Q: What does r²SCAN give for hexagonal MgZr4InN2 in P-6m2, No. 187?
A: The 2p orbital population per N atom (occupied states) is 4.0 and the band center ε_2p − E_F of occupied N states is -5.37 eV.